Task: estimate the PET-OMAD-S (machine-learned potential) result for tetragonal SrCu2SiS4 (I-42m).
Answer: average volume per atom 19.2 Å³/atom

Task: estimate the GGA-PBEsol result for hexagonal Mn2IrN (P-6m2).
Answer: average volume per atom 9.9 Å³/atom

Task: estimate the HSE result for HfZr5Al2N2 (Amm2).
Answer: average volume per atom 17.2 Å³/atom

Q: What does SevenNet-0 (machine-learned potential) give for Pb3TeO4I2 (Amm2)?
A: The average volume per atom is 23.6 Å³/atom.

Task: estimate the r²SCAN result for trigonal In2GaPSb2 (P3m1).
Answer: average volume per atom 29.9 Å³/atom

Task: estimate the GGA-PBEsol result for tetragonal WRu2Al (P4/mmm).
Answer: average volume per atom 13.8 Å³/atom

Q: What does GGA-PBEsol give for orthorhombic Cu2SiSe3 (Cmc2_1)?
A: The average volume per atom is 20.3 Å³/atom.

Task: estimate the WC result for monoclinic Ca2MgTl4Al2 (C2/m).
Answer: average volume per atom 24.7 Å³/atom

Q: What does EAM (force field) give for tetragonal TiCo8 (I4/mmm)?
A: The average volume per atom is 11.8 Å³/atom.

Task: estimate the revTPSS result for tetragonal YScVAsO8 (I-4m2).
Answer: average volume per atom 12.7 Å³/atom

Task: estimate the r²SCAN result for ScIn3Ga4O12 (C2/m).
Answer: average volume per atom 11.4 Å³/atom

Q: What does HSE give for orthorhombic MgZn3STe3 (Amm2)?
A: The average volume per atom is 27.7 Å³/atom.

Task: estimate the GGA-PBEsol result for tetragonal Ca2PdH4 (I4/mmm).
Answer: average volume per atom 11.9 Å³/atom

Q: What does HSE give for orthorhombic Mg4SnTe5 (Imm2)?
A: The average volume per atom is 35.8 Å³/atom.

Task: estimate the PET-OMat-S (machine-learned potential) result for orthorhombic SrNi4P2 (Cmmm).
Answer: average volume per atom 15.1 Å³/atom

Task: estimate the r²SCAN result for Mg5Zn (P4/mmm).
Answer: average volume per atom 20.9 Å³/atom